Compound & Space group & Theory & Result \\
\hline
triclinic C$_{32}$H$_{26}$O$_{8}$ & P$\bar{1}$, triclinic & r2SCAN+rVV10 & number of electrons in occupied 2p states per C atom 2.7; occupied C 2p band centre relative to the VBM -5.27 eV; number of electrons in occupied 1s states per H atom 0.7; occupied H 1s band centre relative to the VBM -6.02 eV; number of electrons in occupied 2p states per O atom 4.4; occupied O 2p band centre relative to the VBM -5.18 eV \\
tetragonal Ba$_{2}$MgZn$_{4}$In$_{3}$ & P$\bar{4}$m2, tetragonal & r²SCAN & number of electrons in occupied 5p states per In atom 3.3; barycentre of the filled part of the In 5p band referenced to the Fermi energy -1.92 eV \\
triclinic C$_{10}$H$_{16}$ClN$_{2}$S$_{4}$Sb & P$\bar{1}$, triclinic & r2SCAN+rVV10 & number of electrons in occupied 5p states per Sb atom 2.0; occupied Sb 5p band centre relative to the VBM -2.99 eV; number of electrons in occupied 2p states per C atom 2.8; occupied C 2p band centre relative to the VBM -5.03 eV; number of electrons in occupied 3p states per S atom 4.2; occupied S 3p band centre relative to the VBM -2.16 eV \\
triclinic Co(H$_{3}$PO$_{4}$)$_{2}$(H$_{2}$PO$_{4}$)$_{2}$ & P$\bar{1}$, triclinic & r2SCAN+U+rVV10 & number of electrons in occupied 2p states per O atom 5.0; occupied O 2p band centre relative to the VBM -4.10 eV \\
tetragonal FrAmCl$_{3}$ & I4/mcm, tetragonal & r2SCAN+rVV10 & number of electrons in occupied 6d states per Am atom 1.0; occupied Am 6d band centre relative to the VBM -5.83 eV; number of electrons in occupied 5f states per Am atom 7.0; occupied Am 5f band centre relative to the VBM -0.31 eV; number of electrons in occupied 3p states per Cl atom 5.5; occupied Cl 3p band centre relative to the VBM -5.43 eV \\
Hf4AlSi4 & C2/m & r²SCAN & number of electrons in occupied 5d states per Hf atom 3.3; barycentre of the filled part of the Hf 5d band referenced to the Fermi energy -2.89 eV; number of electrons in occupied 3p states per Al atom 2.2; barycentre of the filled part of the Al 3p band referenced to the Fermi energy -4.96 eV; number of electrons in occupied 3p states per Si atom 2.9; barycentre of the filled part of the Si 3p band referenced to the Fermi energy -4.37 eV \\
orthorhombic La$_{4}$GaBiN & Cmcm, orthorhombic & r2SCAN+rVV10 & number of electrons in occupied 4p states per Ga atom 2.3; barycentre of the filled part of the Ga 4p band referenced to the Fermi energy -1.20 eV; number of electrons in occupied 6s states per Bi atom 1.6; barycentre of the filled part of the Bi 6s band referenced to the Fermi energy -11.11 eV; number of electrons in occupied 6p states per Bi atom 3.7; barycentre of the filled part of the Bi 6p band referenced to the Fermi energy -2.67 eV \\
Rb2LiBO3 & C2 & r²SCAN & number of electrons in occupied 4p states per Rb atom 5.9; occupied Rb 4p band centre relative to the VBM -10.12 eV; number of electrons in occupied 2p states per B atom 1.1; occupied B 2p band centre relative to the VBM -3.70 eV; number of electrons in occupied 2p states per O atom 5.2; occupied O 2p band centre relative to the VBM -2.13 eV \\